crystal  system  functional  remark  result
amorphous Si3N4 with 4.3 NH2 and 4.3 NH per nm²  reaction [C4H11O3Si]* + Ru(tmm)(CO)3 → [C4H11O3Si]Ru(tmm)(CO)2* + CO (Ru(tmm)(CO)3 = tricarbonyl(trimethylenemethane)ruthenium) at a full inhibitor layer of butyltrihydroxysilane (bound by Si(nBu)(OH)3 + NH2* → SiC4H11O3* + NH3; 3.4 per nm²), 1.16 nm² cell  rev-vdW-DF2//r2SCAN+rVV10  not checked against measurements; its edge-sharing tetrahedra may be unusually reactive; one patch of a glass that a learned potential made; the slab has a lower form  saddle-point energy relative to the isolated reactants 1.69 eV; activation barrier from the adsorbed state 2.15 eV; ΔE$_{rxn}$ (separated reactants → adsorbed products) 1.44 eV; overall energy change of reaction from isolated reactants to isolated products 1.52 eV
bare W(110)  reaction [C5H4N]* + Mo(NtBu)2(NMe2)2 → NMe2* + [C5H4N]Mo(NtBu)2(NMe2)* (Mo(NtBu)2(NMe2)2 = bis(tert-butylimido)bis(dimethylamido)molybdenum) at a full inhibitor layer of pyridine (bound by pyridine → C5H4N* + ½ H2; 4.7 per nm²), less one molecule per cell,, 1.48 nm² cell  r2SCAN+rVV10  not checked against measurements  saddle-point energy relative to the isolated reactants 1.44 eV; activation barrier from the adsorbed state 2.67 eV; ΔE$_{rxn}$ (separated reactants → adsorbed products) 0.41 eV
bare (110) face of molybdenum  reaction MoCl5 → MoCl4* + Cl* at a full inhibitor layer of benzenethiol (bound by PhSH → C6H5* + S* + ½ H2; 2.0 per nm²), less one molecule per cell,, surface cell area 1.54 nm²  optB88-vdW//r2SCAN+rVV10  not checked against measurements; from a constrained structure, not a true saddle  saddle-point energy relative to the isolated reactants -6.20 eV
bare (0001) face of ruthenium  reaction [C2H3O2]* + Ru(EtCp)(NC4H4) → EtCp* + [C2H3O2]Ru(NC4H4)* (Ru(EtCp)(NC4H4) = (ethylcyclopentadienyl)(pyrrolyl)ruthenium) at a full inhibitor layer of acetic acid (bound by AcOH → C2H3O2* + ½ H2; 7.6 per nm²), less one molecule per cell,, surface cell area 1.57 nm²  rev-vdW-DF2//r2SCAN+rVV10  not checked against measurements; from a constrained structure, not a true saddle  saddle-point energy relative to the isolated reactants 4.66 eV; activation barrier from the adsorbed state 5.18 eV